First-principles data

A-type Y2O3, Cl_{O} center, lattice site 1a (0 0 0), growth environment most favourable for its incorporation; r2SCAN with HSE06 band edges; formation energy ΔE_f with the Fermi level at the center of the bandgap: 0.13 eV
TiS3 (No. 11), Cl_{S} center, Wyck. 2e, frac. coords 0.74 0.25 0.45, defect's lowest-energy growth limit; r2SCAN+rVV10 with HSE06 band edges (remark: further charges may be stable); formation energy ΔE_f with the Fermi level at the center of the bandgap: 0.56 eV